Computed values

clean GaN(10-10), reaction AsH3(g) → AsH2* + H* (dissociative adsorption; AsH2 goes to the Ga atom and H to the N atom) at two top atoms that face each other across a trough (bare Ga and bare N), 1.32 nm² cell / transition-state theory on rev-vdW-DF2//r2SCAN+rVV10 (remark: r2SCAN+rVV10 missed its lab check on barriers) / log10 of the rate of crossing the barrier in s⁻¹ (from the gas at 1 Torr, per free site, 1100 °C) 4.4 / log10 of the rate constant of crossing the barrier in s⁻¹ (from the adsorbed state, 700 °C) 11.9 / log10 of the rate constant of crossing the barrier in s⁻¹ (from the adsorbed state, 900 °C) 12.1 / log10 of the rate constant of crossing the barrier in s⁻¹ (from the adsorbed state, 1100 °C) 12.3
zinc-blende boron nitride, Be-Be pair (Be_B–Be_B), lowest-energy configuration for each charge state / DD-r2SCAN (remark: the pair may not be bound; not checked against measurements) / transition level above valence band (-1/-2) 1.67 eV / pressure coefficient of the transition level's height above the valence band (-1/-2) 2 meV/GPa / pressure coefficient of the transition level's depth below the conduction band (-1/-2) 2 meV/GPa
vapor-phase conversion of MoCl4 into MoH(SiCl3)Cl4 via SiHCl3 oxidative addition / ωB97X-D3(BJ) / Si-H distance (broken bond, in the product) 2.22 Å / Si-H Mayer bond order (broken bond, in the product) 0.05 / Mo-Si distance (new bond in the product) 2.53 Å / Mo-Si Mayer bond order (new bond in the product) 0.87 / Mo-H distance (new bond in the product) 1.62 Å / Mo-H Mayer bond order (new bond in the product) 0.83
cubic Mg1 Se8 Zn7 (F-43m), Pt substitutional on Mg, chemically ordered alloy / r²SCAN / distance from the Pt atom to its nearest neighbour, Se (charge 0) 2.47 Å / displacement of the Pt atom from the lattice site (charge 0) 0.22 Å / distance from the Pt atom to its nearest neighbour, Se (charge -1) 2.48 Å / displacement of the Pt atom from the lattice site (charge -1) 0.15 Å / distance from the Pt atom to its nearest neighbour, Se (charge -2) 2.46 Å / displacement of the Pt atom from the lattice site (charge -2) 0.78 Å
F-covered Au(111) at a coverage of 20.6 F atoms/nm², starting from the clean surface, removal of one surface atom as AuF(g), surface unit cell of 0.87 nm² / RPBE//r2SCAN+rVV10 (remark: not checked against measurements; a rebuilt layer, which a real surface needn't reach; an upper bound) / removal energy (at the easiest site found, with any ligands taken from the surface) 2.36 eV
Si(111), with one OH on each top Si atom, band of the antisymmetric deformation of CH3 bonded to Si (6 modes per cell) at the reacting site after the step O-H* + SiMe3(NMe2) → O-SiMe3* + HNMe2, 1.2 nm² cell / PBEsol (remark: not checked against measurements; an idealized termination; the product may have lower forms; rough, from few k-points) / infrared intensity (per cell, summed over both in-plane directions) 9.4 km/mol
wurtzite aluminum nitride (P63mc), N interstitial, charge -3, Cs symmetry, local vibrational mode: the only one found about its light atoms, mainly a stretch of Al-N / RPBE at r2SCAN's lattice / harmonic wavenumber 953 cm-1
amorphous multicomponent oxide with In, Ga and Zn cations in a mole ratio of 1:1:2, O atom (neighbours Zn at 1.86 Å (which has 3 O), Ga at 1.87 Å (4 O), Ga at 1.89 Å (4 O); 3.33 Å from the defect) at an O vacancy (charge +2; the missing O was bonded to 2 In and 1 Ga; nearest metals In at 2.3 Å, In at 2.3 Å, Ga at 3.2 Å, Ga at 3.3 Å and Ga at 3.3 Å), 1 eV broadening applied, energy calibrant: measured ZnO peak / LAK with a full core hole on r2SCAN geometries (remark: not checked against measurements; a learned potential made the glass; includes a lasting rearrangement of the glass) / peak cross-section of the O K-edge absorption (1st of 4 peaks) 0.96 Mb / peak cross-section of the O K-edge absorption (2nd of 4 peaks) 0.96 Mb / peak cross-section of the O K-edge absorption (3rd of 4 peaks) 0.76 Mb / peak cross-section of the O K-edge absorption (4th of 4 peaks) 0.38 Mb
TiN(111) covered by 2/3 ML O + 1/3 ML OH, both on the N sites that continue the bulk lattice, N atom (in C11H24HfN3, which has no bond to the surface; bonded to 2 C and Hf; one of 2 alike) of reacted HfCp(NMe2)3 (turned into C11H24HfN3 (with H from the slab, with no bond to the surface)), areal coverage of 0.62 per square nanometer / r2SCAN ΔSCF on r2SCAN+rVV10 geometries (remark: not checked against measurements; an idealized termination; other products may be lower; the hole is probably overscreened in this small cell; a charge-transfer final state, so the main line may lie higher) / core-level N 1s binding-energy shift (relative to N bonded to 2 C and Hf in gaseous HfCp(NMe2)3, a mean over 3 such atoms, after adding the adsorbate-free surface's work function) 0.33 eV / final-state (screening) part of the N 1s shift (relative to N bonded to 2 C and Hf in gaseous HfCp(NMe2)3, a mean over 3 such atoms, after adding the adsorbate-free surface's work function) -1.48 eV
W(001)/Hf0.5Zr0.5O2 (orthorhombic)/W(001) + 6.0 O/nm², Zr atom (bonded to 7 O at 2.05 to 2.49 Å; 2.3 Å from the defect's centre; 3.0 Å into the orthorhombic Hf0.5Zr0.5O2 from the electrode's outer plane that the polarization points towards) at an O vacancy (2.1 Å into the orthorhombic Hf0.5Zr0.5O2 from the electrode's outer plane that the polarization points towards) in a stack / r2SCAN ΔSCF (remark: atoms' shifts narrowly missed their lab check; one small model of the interface; the stack has a lower, rebuilt form; a final state screened by an electron from the metal, up to 1 eV under the poorly screened one; the oxide's binding energies are probably too high) / difference of the Zr 3d binding energy from that of gaseous ZrF4 (the solid's counted from the Fermi level, and the gas's from the vacuum level) -9.55 eV
non-crystalline In-Zn oxide of metal composition In:Zn = 1:1, Zn atom (bonded to 4 O; 3.44 Å from the defect) at an O vacancy (charge +2; the missing O was bonded to 4 In; nearest metals In at 2.3 Å, In at 2.5 Å, In at 2.7 Å, In at 2.8 Å and Zn at 3.1 Å) / LAK on r2SCAN geometries (remark: such values missed their lab check; a learned potential made the glass; includes a lasting rearrangement of the glass) / quadrupole coupling C_Q of ⁶⁷Zn 16.9 MHz
4H-silicon carbide (P63mc), Al-Sc pair (Al_Si–Sc_Si), 4H polytype, charge -1, spin 1/2, on the hexagonal site of Si and the quasi-cubic site of Si, about Cs symmetry, nucleus: Sc with 4 C at 2.09 to 2.17 Å, part of the defect, 2.14 Å from the atom with the most spin / r2SCAN on HSE06 geometries / net spin on the atom (in its Voronoi cell) 0.106 electrons